DFT results

crystal; space group; method; calculated onset–gap separation (E_onset − E_gap) [eV]; energy at which direct absorption first reaches 10 per micrometre [eV]; direct optical absorption coefficient α at λ = 589 nm [per μm]; photovoltaic efficiency limit of a 0.5 μm film from direct optical transitions [%]
Ca5AgO6; C2/m, no. 12; r²SCAN shifted to the HSE06 gap; 0.04; 1.94; 1.5; 20.7